Simulation summary

Calculations on iron impurity atoms dissolved in Hf (hafnium metal) (#194) with RPBE on r2SCAN geometries (remark: the same calculation in r2SCAN missed its lab check on differences between solutes) yield a Q<sub>vac</sub> (equilibrium, from the most stable site) of 2.86 eV.